DFT results

formula, space group, system, method, remark, result
Pb4ZnSe2Te3, "I-4m2, No. 119", on the lattice of ZnHg4Se2Te3, PBEsol, -, lowest ω_opt(Γ) (< 0 if imaginary) -68.98 cm-1
Cu2Sr, "Fd-3m, No. 227", -, SevenNet-l3i5 (machine-learned potential), -, lowest ω_opt(Γ) (< 0 if imaginary) 71.33 cm-1
Sb4S4I3Cl, "Cm, No. 8", -, PET-OMat-S+D3(BJ) (machine-learned potential), -, lowest ω_opt(Γ) (< 0 if imaginary) 22.40 cm-1
Al8As7Sb, "P-4m2, No. 115", -, r²SCAN, -, "lowest ω_opt(Γ) (< 0 if imaginary) 81.55 cm-1; lattice thermal conductivity at 300 K, averaged over x, y and z 53.35 W/(m K); lattice thermal conductivity κ_⊥ (normal to c) at 300 K 53.82 W/(m K); lattice thermal conductivity κ_L along c at 300 K 52.41 W/(m K); average lattice thermal conductivity of the isotopically pure crystal at 300 K 53.90 W/(m K)"
FeCrV4, "P4/mmm, No. 123", -1% biaxial strain in the (001) plane, PET-OMAD-S (machine-learned potential), -, lowest ω_opt(Γ) (< 0 if imaginary) 118.4 cm-1
RbCd5, P6/mmm, -, PET-MAD-S 1.6 (machine-learned potential), -, lowest ω_opt(Γ) (< 0 if imaginary) 57.45 cm-1
CuRu2Sc3, "Cmmm, No. 65", -, PET-OMat-S (machine-learned potential), -, lowest ω_opt(Γ) (< 0 if imaginary) 86.61 cm-1
Pt4CrHf, "Pmmm, No. 47", on the lattice of HfMoPt4, r²SCAN, doubtful, lowest ω_opt(Γ) (< 0 if imaginary) 47.40 cm-1
Cu2PtTi, "Cmcm, No. 63", -, PBEsol, -, lowest ω_opt(Γ) (< 0 if imaginary) 71.59 cm-1; e-ph coupling constant 0.473; electron mean free path λ (300 K) 3.001 nm
Al2RuCa, "P4/mmm, No. 123", -, PET-OMAD-S (machine-learned potential), -, lowest ω_opt(Γ) (< 0 if imaginary) 144.4 cm-1
ZnNbF6, P312, at 20 GPa, SevenNet-l3i5 (machine-learned potential), -, lowest ω_opt(Γ) (< 0 if imaginary) 63.28 cm-1
CoIr3, "Pm-3m, No. 221", on the lattice of Ir3Rh, r²SCAN, -, lowest ω_opt(Γ) (< 0 if imaginary) 96.19 cm-1
PdTa2, "Fmmm, No. 69", -, PET-MAD-S 1.6 (machine-learned potential), -, lowest ω_opt(Γ) (< 0 if imaginary) 58.22 cm-1
ZnBaOS, "P6_3mc, No. 186", -, PBEsol, -, lowest ω_opt(Γ) (< 0 if imaginary) 50.02 cm-1; average ε_∞ 5.142; long-wavelength index of refraction (isotropic average) 2.268; optical anisotropy Δn (n_e − n_o) -0.237
MgSe, "P4_2/mnm, No. 136", -, PBEsol, -, "lowest ω_opt(Γ) (< 0 if imaginary) 23.91 cm-1; lattice thermal conductivity at 300 K, averaged over x, y and z 6.538 W/(m K); lattice thermal conductivity κ_⊥ (normal to c) at 300 K 5.951 W/(m K); lattice thermal conductivity κ_L along c at 300 K 7.710 W/(m K); average lattice thermal conductivity of the isotopically pure crystal at 300 K 6.751 W/(m K)"
AlB4P3As2, R3m, at 6 GPa, r²SCAN, -, lowest ω_opt(Γ) (< 0 if imaginary) 89.12 cm-1
CuAcOTe, "P4/nmm, No. 129", "+2% biaxial strain in the (001) plane, other dimensions held", r²SCAN, -, lowest ω_opt(Γ) (< 0 if imaginary) -29.46 cm-1; average ε_∞ 7.342; long-wavelength index of refraction (isotropic average) 2.710
ZrNiSi, P-62m, -, MACE-MPA-0 (machine-learned potential), -, lowest ω_opt(Γ) (< 0 if imaginary) 125.5 cm-1
CoNi3Nb2, "R-3m, No. 166", -, PBEsol, -, lowest ω_opt(Γ) (< 0 if imaginary) -38.59 cm-1
Hg4SSeTe2, I-42m, -, Stillinger-Weber (force field), -, lowest ω_opt(Γ) (< 0 if imaginary) 59.27 cm-1
Ga2ZnSiAs4, "I-42m, No. 121", +1% biaxial strain in the (100) plane, HISS, -, lowest ω_opt(Γ) (< 0 if imaginary) 89.21 cm-1
CdAuNiSr, "R3m, No. 160", +4.5% biaxial strain in the (11-20) plane, PBEsol, -, lowest ω_opt(Γ) (< 0 if imaginary) 61.54 cm-1
Al2MoTi5C4, "P3m1, No. 156", -, PBEsol, -, lowest ω_opt(Γ) (< 0 if imaginary) 75.32 cm-1; ab-plane electron-phonon resistivity at 300 K 27.23 μΩ-cm; phonon resistivity ρ_ph parallel to c at T = 300 K 165.0 μΩ-cm; e-ph coupling constant 0.211; electron mean free path λ (300 K) 9.762 nm
Mg4SSe3, "I-42m, No. 121", -, r²SCAN, -, lowest ω_opt(Γ) (< 0 if imaginary) 91.19 cm-1; average ε_∞ 4.131; long-wavelength index of refraction (isotropic average) 2.032; optical anisotropy Δn (n_e − n_o) 0.001